crystal & case & method & remark & result \\
\hline
an isolated pair of neutral Cl and Rb atoms & lowest electronic state found, relative to the separate atoms & scalar-relativistic MP2 & not checked against measurements & E$_{int}$ at R = 0.4 Å 2298.9 eV; E$_{int}$ at R = 0.45 Å 1682.7 eV; E$_{int}$ at R = 0.5 Å 1225.0 eV; E$_{int}$ at R = 0.6 Å 696.3 eV; E$_{int}$ at R = 0.7 Å 434.7 eV; E$_{int}$ at R = 0.8 Å 286.7 eV \\
free pair of neutral boron and silver atoms & lowest-lying state found, measured from the free-atom dissociation limit & scalar-relativistic MP2 & not checked against measurements & E$_{int}$ at R = 0.4 Å 922.1 eV; E$_{int}$ at R = 0.45 Å 672.3 eV; E$_{int}$ at R = 0.5 Å 503.9 eV; E$_{int}$ at R = 0.6 Å 295.7 eV; E$_{int}$ at R = 0.7 Å 170.3 eV; E$_{int}$ at R = 0.8 Å 97.80 eV \\
free pair of neutral silver and osmium atoms & lowest-lying state found, measured from the free-atom dissociation limit & scalar-relativistic PBE0 & not checked against measurements; lacks spin-orbit coupling, which matters here & E$_{int}$ at R = 1.1 Å 161.6 eV; E$_{int}$ at R = 1.2 Å 102.8 eV; E$_{int}$ at R = 1.3 Å 65.96 eV; E$_{int}$ at R = 1.4 Å 42.44 eV; E$_{int}$ at R = 1.5 Å 27.38 eV; E$_{int}$ at R = 1.6 Å 17.74 eV \\
free pair of neutral niobium and xenon atoms & lowest-lying state found, measured from the free-atom dissociation limit & scalar-relativistic ωB97M-V & not checked against measurements & E$_{int}$ at R = 0.35 Å 8520.6 eV; E$_{int}$ at R = 0.4 Å 5858.0 eV; E$_{int}$ at R = 0.45 Å 4215.9 eV; E$_{int}$ at R = 0.5 Å 3139.9 eV; E$_{int}$ at R = 0.6 Å 1811.5 eV; E$_{int}$ at R = 0.7 Å 1056.6 eV \\
free pair of neutral molybdenum and mercury atoms & lowest-lying state found, measured from the free-atom dissociation limit & scalar-relativistic CCSD(T) & not checked against measurements & E$_{int}$ at R = 2.4 Å 0.681 eV; E$_{int}$ at R = 2.6 Å 0.067 eV; E$_{int}$ at R = 2.8 Å -0.160 eV \\
free pair of neutral rubidium and palladium atoms & lowest-lying state found, measured from the free-atom dissociation limit & scalar-relativistic r2SCAN & not checked against measurements & E$_{int}$ at R = 0.7 Å 839.9 eV; E$_{int}$ at R = 0.8 Å 514.7 eV; E$_{int}$ at R = 0.9 Å 312.7 eV; E$_{int}$ at R = 1 Å 190.9 eV; E$_{int}$ at R = 1.1 Å 118.5 eV; E$_{int}$ at R = 1.2 Å 74.50 eV \\
Xe–Xe pair (neutral atoms, isolated) & lowest-lying state found, measured from the free-atom dissociation limit & scalar-relativistic ωB97M-V & the same calculation in r2SCAN missed its lab check on noble gases' repulsion below 80 eV & E$_{int}$ at R = 1.4 Å 93.83 eV; E$_{int}$ at R = 1.5 Å 69.73 eV; E$_{int}$ at R = 1.6 Å 52.23 eV; E$_{int}$ at R = 1.8 Å 30.60 eV; E$_{int}$ at R = 2 Å 17.82 eV; E$_{int}$ at R = 2.2 Å 10.31 eV \\
free pair of neutral strontium and cadmium atoms & lowest-lying state found, measured from the free-atom dissociation limit & scalar-relativistic PBE0 & not checked against measurements & E$_{int}$ at R = 2.2 Å 4.003 eV; E$_{int}$ at R = 2.4 Å 2.448 eV; E$_{int}$ at R = 2.6 Å 1.469 eV; E$_{int}$ at R = 2.8 Å 0.785 eV; E$_{int}$ at R = 3 Å 0.373 eV; E$_{int}$ at R = 3.25 Å 0.090 eV \\
free pair of neutral ruthenium and platinum atoms & lowest-lying state found, measured from the free-atom dissociation limit & scalar-relativistic MP2 & not checked against measurements; lacks spin-orbit coupling, which matters here; far from CCSD(T), as second order isn't enough & E$_{int}$ at R = 1.6 Å 9.454 eV \\
free pair of neutral fluorine and lead atoms & lowest-lying state found, measured from the free-atom dissociation limit & scalar-relativistic Hartree-Fock & not checked against measurements & E$_{int}$ at R = 0.25 Å 7166.3 eV; E$_{int}$ at R = 0.3 Å 4618.1 eV; E$_{int}$ at R = 0.35 Å 3120.1 eV; E$_{int}$ at R = 0.4 Å 2192.4 eV; E$_{int}$ at R = 0.45 Å 1581.5 eV; E$_{int}$ at R = 0.5 Å 1159.4 eV \\
an isolated pair of neutral Nb and Ba atoms & lowest electronic state found, relative to the separate atoms & scalar-relativistic r2SCAN & not checked against measurements & E$_{int}$ at R = 1.4 Å 53.31 eV; E$_{int}$ at R = 1.5 Å 35.08 eV; E$_{int}$ at R = 1.6 Å 22.65 eV; E$_{int}$ at R = 1.8 Å 8.695 eV; E$_{int}$ at R = 2 Å 2.658 eV; E$_{int}$ at R = 2.2 Å 0.024 eV \\
an isolated pair of neutral B and Ne atoms & lowest electronic state found, relative to the separate atoms & scalar-relativistic MP2 & not checked against measurements & E$_{int}$ at R = 2.2 Å 0.274 eV; E$_{int}$ at R = 2.4 Å 0.135 eV; E$_{int}$ at R = 2.6 Å 0.061 eV \\
free pair of neutral magnesium and tungsten atoms & lowest-lying state found, measured from the free-atom dissociation limit & scalar-relativistic LDA & not checked against measurements & E$_{int}$ at R = 0.25 Å 8422.1 eV; E$_{int}$ at R = 0.3 Å 5346.4 eV; E$_{int}$ at R = 0.35 Å 3560.4 eV; E$_{int}$ at R = 0.4 Å 2471.9 eV; E$_{int}$ at R = 0.45 Å 1765.9 eV; E$_{int}$ at R = 0.5 Å 1281.4 eV \\
free pair of neutral cadmium and iodine atoms & lowest-lying state found, measured from the free-atom dissociation limit & scalar-relativistic CCSD(T) & not checked against measurements & E$_{int}$ at R = 1.6 Å 22.57 eV; E$_{int}$ at R = 1.8 Å 9.383 eV; E$_{int}$ at R = 2 Å 3.231 eV; E$_{int}$ at R = 2.2 Å 0.429 eV; E$_{int}$ at R = 2.4 Å -0.725 eV; E$_{int}$ at R = 2.6 Å -1.067 eV \\
free pair of neutral xenon and lead atoms & lowest-lying state found, measured from the free-atom dissociation limit & scalar-relativistic LDA & not checked against measurements & E$_{int}$ at R = 0.4 Å 9308.8 eV; E$_{int}$ at R = 0.45 Å 6549.3 eV; E$_{int}$ at R = 0.5 Å 4769.0 eV; E$_{int}$ at R = 0.6 Å 2674.6 eV; E$_{int}$ at R = 0.7 Å 1561.7 eV; E$_{int}$ at R = 0.8 Å 959.3 eV \\
an isolated pair of neutral Mo and Os atoms & lowest electronic state found, relative to the separate atoms & scalar-relativistic Hartree-Fock & not checked against measurements & E$_{int}$ at R = 0.8 Å 651.9 eV; E$_{int}$ at R = 0.9 Å 385.8 eV; E$_{int}$ at R = 1 Å 231.0 eV \\
an isolated pair of neutral Ar and Os atoms & lowest electronic state found, relative to the separate atoms & scalar-relativistic CCSD(T) & not checked against measurements & E$_{int}$ at R = 0.5 Å 1852.7 eV; E$_{int}$ at R = 0.6 Å 1027.1 eV; E$_{int}$ at R = 0.7 Å 606.2 eV; E$_{int}$ at R = 0.8 Å 366.2 eV; E$_{int}$ at R = 0.9 Å 224.7 eV \\
an isolated pair of neutral N and Rb atoms & lowest electronic state found, relative to the separate atoms & scalar-relativistic MP2 & not checked against measurements & E$_{int}$ at R = 0.15 Å 8686.5 eV; E$_{int}$ at R = 0.2 Å 5034.3 eV; E$_{int}$ at R = 0.25 Å 3260.5 eV; E$_{int}$ at R = 0.3 Å 2186.9 eV; E$_{int}$ at R = 0.35 Å 1497.5 eV; E$_{int}$ at R = 0.4 Å 1054.7 eV \\
an isolated pair of neutral Tl and Pb atoms & lowest electronic state found, relative to the separate atoms & scalar-relativistic r2SCAN & not checked against measurements & E$_{int}$ at R = 0.45 Å 8527.9 eV; E$_{int}$ at R = 0.5 Å 5977.5 eV; E$_{int}$ at R = 0.6 Å 3201.1 eV; E$_{int}$ at R = 0.7 Å 1840.8 eV; E$_{int}$ at R = 0.8 Å 1099.6 eV; E$_{int}$ at R = 0.9 Å 678.5 eV \\
an isolated pair of neutral I and Hg atoms & lowest electronic state found, relative to the separate atoms & scalar-relativistic r2SCAN & not checked against measurements & E$_{int}$ at R = 0.9 Å 571.4 eV; E$_{int}$ at R = 1 Å 362.7 eV; E$_{int}$ at R = 1.1 Å 231.7 eV; E$_{int}$ at R = 1.2 Å 149.4 eV; E$_{int}$ at R = 1.3 Å 97.27 eV; E$_{int}$ at R = 1.4 Å 63.86 eV \\
free pair of neutral krypton and tantalum atoms & lowest-lying state found, measured from the free-atom dissociation limit & scalar-relativistic CCSD(T) & not checked against measurements; lacks spin-orbit coupling, which matters here & E$_{int}$ at R = 3 Å 0.168 eV; E$_{int}$ at R = 3.25 Å 0.078 eV; E$_{int}$ at R = 3.5 Å 0.025 eV \\
an isolated pair of neutral Hf atoms & lowest electronic state found, relative to the separate atoms & scalar-relativistic PBE0 & not checked against measurements; lacks spin-orbit coupling, which matters here & E$_{int}$ at R = 1.1 Å 154.9 eV; E$_{int}$ at R = 1.2 Å 95.96 eV; E$_{int}$ at R = 1.3 Å 60.17 eV; E$_{int}$ at R = 1.4 Å 37.16 eV; E$_{int}$ at R = 1.5 Å 22.39 eV; E$_{int}$ at R = 1.6 Å 13.07 eV \\
an isolated pair of neutral Cr and Tl atoms & lowest electronic state found, relative to the separate atoms & scalar-relativistic PBE0 & not checked against measurements & E$_{int}$ at R = 0.7 Å 769.8 eV; E$_{int}$ at R = 0.8 Å 454.6 eV; E$_{int}$ at R = 0.9 Å 281.6 eV \\
free pair of neutral neon and cobalt atoms & lowest-lying state found, measured from the free-atom dissociation limit & scalar-relativistic ωB97M-V & not checked against measurements & E$_{int}$ at R = 1 Å 43.02 eV; E$_{int}$ at R = 1.1 Å 26.64 eV; E$_{int}$ at R = 1.2 Å 16.44 eV; E$_{int}$ at R = 1.3 Å 10.18 eV; E$_{int}$ at R = 1.4 Å 6.469 eV; E$_{int}$ at R = 1.5 Å 4.261 eV \\